Computed values

Within transition-state theory on rev-vdW-DF2//r²SCAN+rVV10, the reaction [C2H3O2]* + Hf(MeCp)2Me(OMe) → Me* + [C2H3O2]Hf(MeCp)2(OMe)* (Hf(MeCp)2Me(OMe) = methoxo(methyl)bis(methylcyclopentadienyl)hafnium) at a full inhibitor layer of acetic acid (bound by AcOH + OH* → C2H3O2* + H2O; 6.7 per nm²) on amorphous HfO2 with 6.7 OH per 100 Å² of surface (surface cell area 1.19 nm², p = 10 Pa) (remark: not checked against measurements; one patch of a glass that a learned potential made; other bonds change too; the product can fall back, so it assumes a further step that takes 1 s; with estimated vibrations) is found to have a base-10 logarithm of the per-site net rate in s⁻¹ at 150 °C, assuming no competing reactions of -30.1, a base-10 logarithm of the per-site net rate in s⁻¹ at 250 °C, assuming no competing reactions of -27.6 and a base-10 logarithm of the per-site net rate in s⁻¹ at 350 °C, assuming no competing reactions of -25.9.

The reaction [C2H4S2]H* + HfCl4 → [C2H4S2]HfCl3* + HCl at a full inhibitor layer of 1,2-ethanedithiol (bound by ethanedithiol + NH2* → C2H5S2* + NH3; 3.4 per nm²), less one molecule per cell, on amorphous Si3N4 with 4.3 NH2 and 4.3 NH per nm² (1.16 nm² cell, gas at 10 Pa) was studied in transition-state theory on rev-vdW-DF2//r²SCAN+rVV10 (remark: not checked against measurements; a lower path may exist; its edge-sharing tetrahedra may be unusually reactive; one patch of a glass that a learned potential made; the reference layer relaxed to a lower form; the slab has a lower form; with estimated vibrations), where its base-10 logarithm of the per-site net rate in s⁻¹ at 150 °C, assuming no competing reactions equals -4.3, its base-10 logarithm of the per-site net rate in s⁻¹ at 250 °C, assuming no competing reactions equals -3.5 and its base-10 logarithm of the per-site net rate in s⁻¹ at 350 °C, assuming no competing reactions equals -3.0.

The reaction HfCl4 → HfCl3* + Cl* on clean copper (110) surface (surface cell area 1.08 nm², p = 10 Pa) was studied in transition-state theory on r²SCAN+rVV10 (remark: this method missed its lab check on sticking probabilities; the product can fall back, so it assumes a further step that takes 1 s; the saddle may be that of another motion), where its base-10 logarithm of the per-site net rate in s⁻¹ at 150 °C, assuming no competing reactions equals -5.2, its base-10 logarithm of the per-site net rate in s⁻¹ at 250 °C, assuming no competing reactions equals -3.9, its base-10 logarithm of the per-site net rate in s⁻¹ at 350 °C, assuming no competing reactions equals -3.1 and its base-10 logarithm of the per-site net rate in s⁻¹ at 450 °C, assuming no competing reactions equals -2.5.

The reaction W(CO)6 → W(CO)5* + CO on amorphous Al2O3 with 7.2 OH per nm² (1.11 nm² cell, gas at 10 Pa) was studied in transition-state theory on HSE06-D3(BJ)//r²SCAN+rVV10 (remark: r2SCAN+rVV10 missed its lab check on sticking probabilities; includes a surface proton's move; one patch of a glass that a learned potential made; other bonds change too; the slab has a lower form), where its base-10 logarithm of the per-site net rate in s⁻¹ at 150 °C, assuming no competing reactions equals -7.0, its base-10 logarithm of the per-site net rate in s⁻¹ at 250 °C, assuming no competing reactions equals -5.8, its base-10 logarithm of the per-site net rate in s⁻¹ at 350 °C, assuming no competing reactions equals -4.9 and its base-10 logarithm of the per-site net rate in s⁻¹ at 450 °C, assuming no competing reactions equals -4.3.